First-principles data

Compound	Case	Theory	Remark	Electric quadrupole coupling constant C_Q of the O-17 nucleus [MHz]
amorphous InGaZnO4	O atom (bonded to 2 In and 1 Ga; 2.75 Å from the defect) at interstitial H (charge +1; as a hydroxyl; nearest metals In at 2.3 Å, Ga at 2.4 Å, In at 2.5 Å, Ga at 2.6 Å and Ga at 2.9 Å)	LAK on r2SCAN geometries	such values missed their lab check; a learned potential made the glass	4.99